Relaxed structures from a DFT study of Mg on Ga's site at the Ga core of the Lomer edge dislocation in GaP (F-43m)

They can include metastable forms and reference structures, such as a clean host or a free molecule. Learned potentials proposed many of the starting structures, and made any amorphous part.

The defect in the dipole's cell (Ga279MgP280, net moment 1 μB), relaxed in r2SCAN:
560
Lattice="19.1433 -19.3605 -1.9294 19.1434 19.3605 1.9258 0 0 15.4207" pbc="T T T"
P 10.209 -5.16 -0.067
Ga 19.175 -17.303 -0.001
P 17.37 -15.871 -0.001
P 21.191 -15.923 -0.002
Ga 19.657 -11.773 -0.002
Ga 23.493 -11.803 -0.002
Ga 15.907 -11.671 0.001
Ga 12.145 -11.506 -0.001
P 25.491 -10.452 -0.002
P 21.592 -10.388 -0.002
P 10.207 -10.253 0
P 14.077 -10.261 0.001
P 17.821 -10.339 -0.002
Ga 8.317 -6.414 -0.016
Ga 12.099 -6.417 -0.018
Ga 15.873 -6.316 -0.003
Ga 19.59 -6.223 -0.003
Ga 23.447 -6.206 -0.003
Ga 27.378 -6.123 -0.003
Ga 31.324 -6.123 -0.003
P 6.463 -5.038 -0.008
P 13.952 -5.04 -0.011
P 17.655 -4.842 -0.003
P 21.465 -4.826 -0.002
P 25.353 -4.769 -0.003
P 33.349 -4.769 -0.003
P 29.351 -4.654 -0.003
Ga 8.973 -1.229 -0.012
Ga 11.439 -1.227 -0.016
Ga 5.351 -0.793 0.005
Ga 15.061 -0.792 0.003
Ga 1.48 -0.715 0.001
Ga 18.934 -0.715 -0.002
Ga 22.824 -0.67 -0.002
Ga 35.877 -0.67 -0.003
Ga 26.779 -0.575 -0.003
Ga 31.923 -0.575 -0.002
P 18.796 -18.649 1.926
Ga 21.4 -14.554 1.925
Ga 17.585 -14.51 1.926
P 23.408 -13.201 1.924
P 19.545 -13.142 1.925
P 15.838 -12.998 1.926
Ga 10.207 -8.958 1.927
Ga 14.058 -8.96 1.926
Ga 17.822 -8.999 1.926
Ga 21.596 -8.997 1.925
Ga 25.483 -9.021 1.925
Ga 29.351 -9.029 1.925
P 8.28 -7.69 1.927
P 12.135 -7.691 1.927
P 15.946 -7.628 1.926
P 19.687 -7.591 1.926
P 23.528 -7.61 1.925
P 27.416 -7.56 1.925
Ga 6.566 -3.752 1.927
Mg 10.213 -3.784 1.925
Ga 13.846 -3.759 1.927
Ga 17.469 -3.486 1.926
Ga 21.284 -3.452 1.925
Ga 25.221 -3.371 1.925
Ga 33.48 -3.371 1.925
Ga 29.351 -3.221 1.925
P 8.297 -2.291 1.927
P 12.129 -2.278 1.928
P 4.915 -2.138 1.927
P 15.493 -2.138 1.926
P 19.284 -2.062 1.926
P 23.141 -2.032 1.925
P 35.559 -2.032 1.925
P 27.15 -1.927 1.925
P 31.551 -1.927 1.925
Ga 7.883 1.835 1.927
Ga 12.53 1.837 1.926
Ga 3.896 2.012 1.928
Ga 16.518 2.012 1.926
Ga 20.383 2.058 1.926
Ga 24.172 2.117 1.926
Ga 34.53 2.118 1.925
Ga 27.7 2.574 1.923
Ga 31.001 2.574 1.927
P 10.207 3.004 1.927
P 6.001 3.327 1.927
P 14.413 3.327 1.926
P 18.367 3.437 1.926
P 22.189 3.489 1.926
P 25.756 3.768 1.925
P 32.945 3.768 1.925
P 29.351 4.119 1.925
Ga 8.268 7.422 1.927
Ga 12.147 7.422 1.927
Ga 16.065 7.557 1.926
Ga 19.902 7.587 1.926
Ga 23.651 7.691 1.927
Ga 27.413 7.855 1.926
P 10.207 8.888 1.927
P 14.067 8.908 1.926
P 17.966 8.972 1.926
P 21.737 9.022 1.925
P 25.481 9.1 1.928
Ga 23.686 13.046 1.924
Ga 19.968 13.138 1.925
Ga 16.111 13.154 1.926
P 18.092 14.534 1.926
P 21.902 14.519 1.925
Ga 5.35 -0.793 3.85
Ga 15.062 -0.792 3.849
Ga 19.173 -17.303 3.853
P 17.368 -15.871 3.853
P 21.188 -15.922 3.852
Ga 19.657 -11.773 3.853
Ga 23.493 -11.803 3.852
Ga 15.907 -11.671 3.852
Ga 12.145 -11.506 3.854
P 25.49 -10.452 3.853
P 21.592 -10.388 3.852
P 10.207 -10.253 3.853
P 14.077 -10.261 3.851
P 17.821 -10.339 3.854
Ga 8.317 -6.413 3.87
Ga 12.098 -6.417 3.871
Ga 15.873 -6.317 3.856
Ga 19.59 -6.222 3.854
Ga 23.447 -6.206 3.852
Ga 27.378 -6.123 3.852
Ga 31.324 -6.123 3.852
P 10.209 -5.159 3.919
P 6.463 -5.038 3.863
P 13.951 -5.04 3.864
P 17.655 -4.842 3.854
P 21.465 -4.827 3.853
P 25.352 -4.769 3.852
P 33.349 -4.769 3.852
P 29.351 -4.654 3.852
Ga 8.972 -1.228 3.867
Ga 11.438 -1.226 3.87
Ga 1.48 -0.715 3.855
Ga 18.934 -0.715 3.853
Ga 22.825 -0.67 3.853
Ga 35.877 -0.67 3.852
Ga 26.779 -0.575 3.852
Ga 31.922 -0.575 3.853
P 7.459 0.538 3.873
P 12.954 0.539 3.872
P 3.538 0.662 3.854
P 16.876 0.662 3.852
P 20.761 0.711 3.853
P 24.652 0.784 3.853
P 34.049 0.784 3.852
P 28.23 1.293 3.851
P 30.471 1.293 3.854
Ga 10.207 4.467 3.858
Ga 6.154 4.716 3.854
Ga 14.261 4.716 3.853
Ga 18.158 4.806 3.853
Ga 21.973 4.851 3.853
Ga 25.659 5.092 3.852
Ga 33.042 5.092 3.852
Ga 29.351 5.367 3.852
P 8.246 5.978 3.855
P 12.168 5.978 3.855
P 16.15 6.159 3.853
P 20.013 6.219 3.853
P 23.72 6.363 3.852
P 27.417 6.571 3.853
P 31.284 6.571 3.852
Ga 14.075 10.339 3.854
Ga 17.962 10.363 3.854
Ga 21.736 10.362 3.853
Ga 25.5 10.402 3.853
P 16.03 11.75 3.854
P 23.612 11.733 3.853
P 12.142 11.801 3.854
P 19.87 11.77 3.853
Ga 18.273 15.909 3.854
Ga 22.086 15.876 3.853
P 20.271 17.298 3.854
P 18.792 -18.649 5.781
Ga 21.399 -14.554 5.78
Ga 17.585 -14.51 5.78
P 23.404 -13.196 5.781
P 19.545 -13.142 5.78
P 15.838 -12.998 5.779
Ga 10.207 -8.967 5.785
Ga 14.073 -8.978 5.786
Ga 17.825 -9.001 5.782
Ga 21.597 -8.997 5.78
Ga 25.483 -9.02 5.78
Ga 29.351 -9.028 5.78
P 8.267 -7.717 5.788
P 12.148 -7.72 5.79
P 15.949 -7.631 5.784
P 19.689 -7.591 5.781
P 23.528 -7.61 5.78
P 27.416 -7.559 5.78
Ga 10.208 -3.914 5.827
Ga 6.577 -3.723 5.783
Ga 13.838 -3.723 5.783
Ga 17.457 -3.483 5.78
Ga 21.279 -3.451 5.78
Ga 25.22 -3.371 5.78
Ga 33.482 -3.371 5.78
Ga 29.351 -3.222 5.78
P 8.459 -2.443 5.804
P 11.957 -2.442 5.804
P 4.927 -2.126 5.781
P 15.486 -2.125 5.779
P 19.277 -2.064 5.781
P 23.139 -2.033 5.78
P 35.562 -2.033 5.78
P 27.15 -1.927 5.78
P 31.552 -1.927 5.78
Ga 7.868 1.857 5.794
Ga 12.545 1.858 5.794
Ga 3.892 2.013 5.783
Ga 16.522 2.013 5.781
Ga 20.385 2.058 5.78
Ga 24.172 2.118 5.78
Ga 34.529 2.118 5.779
Ga 27.7 2.574 5.778
Ga 31.001 2.574 5.782
P 10.207 3.007 5.79
P 5.989 3.341 5.786
P 14.425 3.34 5.785
P 18.369 3.438 5.78
P 22.19 3.49 5.78
P 25.756 3.769 5.779
P 32.945 3.769 5.78
P 29.351 4.119 5.78
Ga 8.268 7.423 5.783
Ga 12.147 7.423 5.782
Ga 16.065 7.557 5.78
Ga 19.902 7.587 5.78
Ga 23.651 7.691 5.778
Ga 27.413 7.855 5.78
P 10.207 8.888 5.782
P 14.068 8.908 5.782
P 17.966 8.972 5.781
P 21.737 9.022 5.78
P 25.481 9.1 5.778
Ga 23.686 13.045 5.782
Ga 19.968 13.138 5.782
Ga 16.111 13.154 5.782
P 18.092 14.534 5.782
P 21.902 14.518 5.781
Ga 19.173 -17.303 7.708
P 17.368 -15.871 7.707
P 21.187 -15.92 7.708
Ga 19.658 -11.775 7.709
Ga 23.491 -11.8 7.708
Ga 15.913 -11.679 7.71
Ga 12.147 -11.511 7.71
P 25.489 -10.45 7.708
P 21.591 -10.386 7.708
P 10.207 -10.262 7.71
P 14.083 -10.272 7.711
P 17.822 -10.341 7.709
Ga 8.293 -6.426 7.713
Ga 12.122 -6.426 7.713
Ga 15.87 -6.314 7.71
Ga 19.589 -6.221 7.708
Ga 23.446 -6.206 7.708
Ga 27.377 -6.123 7.708
Ga 31.324 -6.123 7.708
P 10.207 -5.178 7.742
P 6.461 -5.028 7.712
P 13.953 -5.029 7.712
P 17.653 -4.84 7.708
P 21.464 -4.826 7.708
P 25.352 -4.769 7.708
P 33.349 -4.769 7.708
P 29.351 -4.654 7.708
Ga 8.996 -1.178 7.715
Ga 11.418 -1.178 7.715
Ga 5.33 -0.788 7.71
Ga 15.083 -0.788 7.708
Ga 1.474 -0.714 7.71
Ga 18.94 -0.714 7.708
Ga 22.827 -0.67 7.708
Ga 35.875 -0.67 7.707
Ga 26.78 -0.575 7.707
Ga 31.922 -0.575 7.708
P 7.428 0.526 7.711
P 12.986 0.527 7.71
P 3.524 0.667 7.711
P 16.89 0.667 7.709
P 20.766 0.712 7.708
P 24.654 0.784 7.708
P 34.048 0.784 7.707
P 28.23 1.293 7.706
P 30.471 1.293 7.709
Ga 10.207 4.468 7.715
Ga 6.15 4.724 7.713
Ga 14.264 4.723 7.712
Ga 18.159 4.807 7.708
Ga 21.974 4.851 7.707
Ga 25.658 5.091 7.707
Ga 33.043 5.091 7.707
Ga 29.351 5.367 7.707
P 8.245 5.98 7.712
P 12.169 5.98 7.711
P 16.153 6.164 7.71
P 20.014 6.219 7.708
P 23.72 6.363 7.705
P 27.417 6.57 7.706
P 31.284 6.57 7.706
Ga 14.076 10.34 7.709
Ga 17.961 10.363 7.709
Ga 21.733 10.361 7.709
Ga 25.486 10.384 7.712
P 16.03 11.75 7.709
P 23.609 11.731 7.71
P 12.142 11.801 7.709
P 19.869 11.769 7.709
Ga 18.278 15.909 7.709
Ga 22.1 15.877 7.707
P 20.281 17.296 7.708
P 18.792 -18.648 9.637
Ga 21.399 -14.554 9.636
Ga 17.587 -14.513 9.636
P 23.405 -13.197 9.635
P 19.545 -13.143 9.637
P 15.84 -13.003 9.637
Ga 10.207 -8.971 9.637
Ga 14.073 -8.979 9.637
Ga 17.824 -9 9.636
Ga 21.596 -8.996 9.636
Ga 25.482 -9.02 9.636
Ga 29.351 -9.028 9.635
P 8.268 -7.719 9.637
P 12.147 -7.719 9.637
P 15.948 -7.63 9.637
P 19.688 -7.59 9.636
P 23.528 -7.61 9.636
P 27.416 -7.559 9.636
Ga 10.207 -3.878 9.637
Ga 6.58 -3.716 9.637
Ga 13.835 -3.716 9.637
Ga 17.46 -3.482 9.636
Ga 21.281 -3.451 9.636
Ga 25.22 -3.371 9.635
Ga 33.482 -3.371 9.635
Ga 29.351 -3.222 9.635
P 8.452 -2.424 9.637
P 11.962 -2.424 9.637
P 4.923 -2.126 9.638
P 15.491 -2.126 9.636
P 19.279 -2.064 9.636
P 23.14 -2.032 9.636
P 35.561 -2.032 9.635
P 27.15 -1.927 9.635
P 31.552 -1.927 9.635
Ga 7.86 1.841 9.637
Ga 12.554 1.841 9.637
Ga 3.889 2.014 9.638
Ga 16.526 2.015 9.636
Ga 20.386 2.058 9.635
Ga 24.173 2.117 9.635
Ga 34.529 2.117 9.634
Ga 27.7 2.574 9.633
Ga 31.001 2.573 9.637
P 10.207 2.996 9.637
P 5.99 3.337 9.637
P 14.424 3.337 9.637
P 18.371 3.44 9.636
P 22.19 3.49 9.635
P 25.756 3.768 9.634
P 32.945 3.768 9.634
P 29.351 4.119 9.634
Ga 8.267 7.426 9.637
Ga 12.148 7.426 9.637
Ga 16.067 7.56 9.637
Ga 19.9 7.586 9.637
Ga 23.646 7.683 9.636
Ga 27.411 7.849 9.636
P 10.207 8.89 9.637
P 14.068 8.91 9.637
P 17.967 8.974 9.637
P 21.736 9.02 9.636
P 25.476 9.089 9.637
Ga 23.688 13.047 9.637
Ga 19.969 13.139 9.636
Ga 16.112 13.154 9.637
P 18.093 14.534 9.637
P 21.905 14.521 9.636
P 10.207 -5.178 11.531
Ga 19.174 -17.303 11.565
P 17.369 -15.871 11.565
P 21.189 -15.922 11.565
Ga 19.659 -11.774 11.564
Ga 23.493 -11.804 11.564
Ga 15.913 -11.679 11.564
Ga 12.147 -11.511 11.564
P 25.491 -10.452 11.563
P 21.593 -10.388 11.564
P 10.207 -10.262 11.564
P 14.083 -10.272 11.563
P 17.822 -10.341 11.564
Ga 8.293 -6.426 11.561
Ga 12.122 -6.426 11.561
Ga 15.871 -6.314 11.563
Ga 19.588 -6.22 11.564
Ga 23.447 -6.206 11.563
Ga 27.378 -6.123 11.563
Ga 31.324 -6.123 11.563
P 6.462 -5.028 11.563
P 13.954 -5.029 11.562
P 17.653 -4.839 11.564
P 21.465 -4.826 11.564
P 25.352 -4.769 11.563
P 33.349 -4.769 11.563
P 29.351 -4.654 11.563
Ga 8.996 -1.178 11.559
Ga 11.418 -1.178 11.559
Ga 5.33 -0.788 11.566
Ga 15.084 -0.787 11.564
Ga 1.474 -0.714 11.566
Ga 18.941 -0.714 11.564
Ga 22.827 -0.669 11.563
Ga 35.875 -0.669 11.562
Ga 26.78 -0.575 11.563
Ga 31.922 -0.575 11.563
P 7.428 0.527 11.564
P 12.986 0.527 11.563
P 3.524 0.667 11.566
P 16.89 0.667 11.563
P 20.766 0.713 11.563
P 24.654 0.784 11.564
P 34.048 0.785 11.562
P 28.23 1.293 11.561
P 30.471 1.293 11.564
Ga 10.207 4.468 11.559
Ga 6.15 4.723 11.562
Ga 14.264 4.723 11.562
Ga 18.159 4.806 11.564
Ga 21.971 4.848 11.564
Ga 25.657 5.089 11.563
Ga 33.044 5.089 11.563
Ga 29.351 5.364 11.563
P 8.246 5.98 11.563
P 12.169 5.98 11.563
P 16.153 6.163 11.563
P 20.013 6.218 11.564
P 23.718 6.359 11.563
P 27.416 6.567 11.563
P 31.285 6.567 11.563
Ga 14.076 10.34 11.565
Ga 17.962 10.363 11.565
Ga 21.734 10.361 11.564
Ga 25.485 10.382 11.563
P 23.61 11.731 11.564
P 12.142 11.801 11.565
P 16.03 11.75 11.565
P 19.87 11.77 11.564
Ga 18.277 15.909 11.564
Ga 22.098 15.878 11.564
P 20.278 17.296 11.564
Ga 10.208 -3.914 13.446
P 18.796 -18.649 13.492
Ga 21.4 -14.554 13.492
Ga 17.586 -14.51 13.493
P 23.408 -13.201 13.492
P 19.546 -13.142 13.492
P 15.838 -12.998 13.494
Ga 10.207 -8.967 13.489
Ga 14.073 -8.978 13.488
Ga 17.825 -9 13.491
Ga 21.598 -8.998 13.491
Ga 25.483 -9.021 13.491
Ga 29.351 -9.029 13.49
P 8.267 -7.718 13.486
P 12.149 -7.72 13.484
P 15.949 -7.63 13.489
P 19.689 -7.591 13.49
P 23.529 -7.61 13.491
P 27.417 -7.56 13.491
Ga 6.577 -3.723 13.492
Ga 13.838 -3.723 13.49
Ga 17.457 -3.482 13.492
Ga 21.28 -3.451 13.491
Ga 25.22 -3.371 13.491
Ga 33.482 -3.371 13.491
Ga 29.351 -3.222 13.491
P 8.459 -2.442 13.471
P 11.957 -2.442 13.47
P 4.928 -2.125 13.495
P 15.486 -2.125 13.493
P 19.277 -2.064 13.491
P 23.139 -2.032 13.491
P 35.562 -2.032 13.49
P 27.15 -1.927 13.49
P 31.552 -1.927 13.491
Ga 7.868 1.857 13.481
Ga 12.545 1.858 13.48
Ga 3.892 2.012 13.493
Ga 16.522 2.013 13.491
Ga 20.385 2.058 13.492
Ga 24.172 2.117 13.491
Ga 34.53 2.118 13.49
Ga 27.7 2.574 13.489
Ga 31.001 2.573 13.493
P 10.207 3.007 13.484
P 5.989 3.34 13.489
P 14.425 3.34 13.488
P 18.369 3.438 13.493
P 22.19 3.489 13.493
P 25.756 3.768 13.491
P 32.945 3.768 13.491
P 29.351 4.119 13.491
Ga 8.268 7.423 13.492
Ga 12.147 7.423 13.491
Ga 16.065 7.557 13.493
Ga 19.9 7.586 13.492
Ga 23.645 7.683 13.49
Ga 27.411 7.849 13.49
P 10.207 8.888 13.492
P 14.067 8.908 13.492
P 17.965 8.972 13.492
P 21.736 9.02 13.491
P 25.476 9.089 13.489
Ga 23.688 13.047 13.49
Ga 19.969 13.14 13.492
Ga 16.112 13.154 13.492
P 18.093 14.535 13.492
P 21.905 14.521 13.492
P 7.46 0.538 15.403
P 12.953 0.539 15.402
P 3.538 0.662 15.422
P 16.876 0.662 15.42
P 20.761 0.711 15.419
P 24.652 0.784 15.419
P 34.049 0.784 15.418
P 28.23 1.293 15.417
P 30.471 1.293 15.42
Ga 10.207 4.467 15.416
Ga 6.154 4.716 15.421
Ga 14.261 4.716 15.42
Ga 18.158 4.806 15.42
Ga 21.973 4.851 15.42
Ga 25.658 5.091 15.419
Ga 33.043 5.091 15.419
Ga 29.351 5.367 15.419
P 8.246 5.978 15.419
P 12.168 5.978 15.419
P 16.15 6.159 15.421
P 20.013 6.218 15.42
P 23.72 6.363 15.421
P 27.417 6.57 15.42
P 31.284 6.57 15.419
Ga 14.075 10.339 15.42
Ga 17.961 10.362 15.419
Ga 21.733 10.361 15.418
Ga 25.486 10.384 15.414
P 16.029 11.75 15.42
P 23.609 11.731 15.417
P 12.141 11.801 15.42
P 19.869 11.769 15.418
Ga 18.278 15.909 15.42
Ga 22.1 15.878 15.42
P 20.281 17.296 15.419
